Within detailed balance with unit sticking on r2SCAN+rVV10//rev-vdW-DF2, CH3CHNCH3 adsorbed on Al/Sc-terminated Al3Sc(111) (remark: the same calculation in rev-vdW-DF2 missed its lab check on binding energies) is found to have a log10 k_des (s⁻¹) at 200 °C of -1.8, a log10 k_des (s⁻¹) at 300 °C of 1.7 and a log10 k_des (s⁻¹) at 400 °C of 4.1.
Within r2SCAN+rVV10, an α-In2Se3-type monolayer of Ga2Se3 in its polar form (the polar form is taken with its fourfold metal below and sixfold above, in an applied vertical field D/ε0, positive upward, atoms held fixed) (remark: not checked against measurements) is found to have a computed energy band gap for an external field strength of 2 V/nm of 1.407 eV.
polar orthorhombic (Pca21) Hf0.5Zr0.5O2 ((111) film at +1% biaxial strain, one quasi-random Hf16Zr16O64 cell, uniform polarization reversal through the tetragonal structure) was studied in r2SCAN+rVV10 (remark: not checked against measurements), where its barrier height for polarization switching equals 57.6 meV per formula unit, its P_s = ΔP/2 along the c axis equals 51.3 μC/cm² and its out-of-plane P_s equals 29.6 μC/cm².
Within RPBE//rev-vdW-DF2, CH3CCHC on a ScSi(010) surface terminated by both Sc and Si atoms (indexed with c < a < b) (remark: the same calculation in rev-vdW-DF2 missed its lab check) is found to have a ΔE_form (ref. CH4(g) and H2(g)) of 5.17 eV.
A Mg_i center in hexagonal TaSi2 (tantalum disilicide) (P6_222) was studied in RPBE on r2SCAN geometries (remark: not checked against measurements; it pushes an atom of Si off its site), where its solution energy of Mg relative to bulk Mg equals 5.11 eV.
Within HISS, a •N≡Ga3 center near the SiO2 interface with polar GaN surfaces (0.9 Å into the GaN from interface 2, the N face, (000-1), of GaN against SiO2, total charge 0, reaction: N• + H2 → N-H + H) (remark: one path at one site in one model; not checked against measurements) is found to have an energy of the initial state with respect to the neutral dangling bond plus free H2 of 0.01 eV, an E_FS − E(DB⁰) − E(H2, gas) of -0.47 eV and an asymptotic reaction energy (separated reactants to separated products) of -0.48 eV.
Within CCSD(T)//ωB97X-D3(BJ), gaseous Si2H6 (name: disilane) is found to have a vertical ionization potential of 10.66 eV and an ionization energy (adiabatic) of 9.58 eV.
Within ωB97M-V/SMD//B3LYP-D4, the first intermediate in the aqueous cleavage of the Zr-N bond of Zr(OH)3-NHZr(OH)3 (a cluster model of the oxidised surface of a nitride of Zr) by HF2⁻ (3 further explicit waters, etchant at 1 mol/L, a path on which the metal first binds the new group; at this point: with the bond whole and a new group other than water on the metal) is found to have a WBI(Zr–N_leaving) of 0.43, a partial charge on the central Zr from IAO population analysis of 1.75 e, an IAO charge on the leaving N of -0.97 e and a Zr-F Wiberg bond order (new bond) of 0.65.
the gas-phase reaction NbEt5 + H2O → NbEt4(OH) + C2H6 was studied in transition-state theory on ωB97M(2)//PBE0-D3(BJ) (remark: not checked against measurements; the barrier from the reactants' complex may be much higher), where its log10 of the pseudo-first-order rate constant in s⁻¹ at 100 Pa of co-reactant and 200 °C equals -0.6, its log10 of the pseudo-first-order rate constant in s⁻¹ at 100 Pa of co-reactant and 300 °C equals -0.2 and its log10 of the pseudo-first-order rate constant in s⁻¹ at 100 Pa of co-reactant and 400 °C equals 0.2.
Within LAK on r2SCAN geometries, an In atom (neighbours O at 2.06, 2.08, 2.11, 2.15 and 2.44 Å; nearest metal In at 3.26 Å; 5.48 Å from the defect) at an O vacancy holding one H (charge 0; as H on metal; the missing O was bonded to 2 In and 1 Ga; nearest metals Ga at 1.9 Å, In at 2.2 Å, In at 2.3 Å, In at 3.4 Å and In at 3.5 Å) in indium gallium oxide (amorphous, 2 In per 1 Ga) (remark: a learned potential made the glass; this form is never the stable one in HSE06) is found to have a s-channel spin population in the atom's projector augmented-wave sphere of 0.002 electrons, a p component of the local spin magnetization in the PAW sphere of 0.000 electrons and a d-orbital spin population in the atom's PAW sphere of 0.000 electrons.
Within ωB97X-D3(BJ), gaseous SiF(OSiH3)⁺ (doublet, cation of: fluoro(siloxo)silicon) is found to have a center–ligand internuclear distance R(Si–F) of 1.552 Å, a center–ligand internuclear distance R(Si–O) of 1.538 Å and a F-Si-O angle (at the central atom) of 122 degrees.
Within r2SCAN+rVV10, a slab model of the orthorhombic Pca21 Hf0.5Zr0.5O2 (100) surface (free-standing, 8 cation layers) (polarized along c, alternating planes of hafnium and zirconium, 2 oxygen per 26 Å² of each face exchanged for 2 fluorine apiece) (remark: not checked against measurements) is found to have an effective co-ordination number of cation layer 7, counting inwards from the face with positive bound polarisation charge of 6.8 and an effective co-ordination number of cation layer 8, counting inwards from the face with positive bound polarisation charge of 6.5.
Within r2SCAN ΔSCF on r2SCAN+rVV10 geometries, a C atom (bonded to 3 C) of intact adsorbed Ru(EtCp)2 on pristine W(110) (coverage = 0.88/nm2) (remark: its lab check passed, but had no case like this; partly dissociated, with a bond stretched by over 18%) is found to have a C 1s binding energy (referenced to the Fermi level, calibrated to one measured line) of 283.89 eV.
the reaction Ru(C2H5)Cp(CO)2* + O* → Ru(C2H5)Cp(CO)* + CO2* on Ru(0001) precovered with 7.5 O per nm² (surface cell area 1.59 nm²) was studied in rev-vdW-DF2 (remark: this method missed its lab check on clean surfaces' barriers; the clean surface's value is doubtful; the barrier may be too low, as DFT didn't follow the whole path; the clean surface's cell may differ in width), where its E_TS(covered) − E_TS(clean), both relative to the gas phase equals 1.80 eV.
the aqueous oxidation of the Ge-Si bond of Ge(GeH3)(SiH3)(OH)-SiH3 (a cluster model of SiGe) by H2O2 (3 further explicit waters, etchant at 1 mol/L, multistep oxidation) was studied in r2SCAN-D4/SMD//B3LYP-D4 (remark: this method missed its lab check; ωB97M-V's barriers for Ge and SiGe are far above those from measured etch rates), where its activation free energy at 25 °C (largest rise from the reactants or any earlier minimum) equals 67.3 kJ mol⁻¹ and its log10 of the pseudo-first-order Eyring rate constant per bond in s⁻¹ at 25 °C and 1 mol/L etchant equals 1.0.
F migration by the interstitial mechanism in Rh (Fm-3m) (at the highest saddle for diffusion in three dimensions, F next to 6 Rh) was studied in r²SCAN (remark: rough, from a coarse k-mesh), where its V_rel equals 14.9 Å³.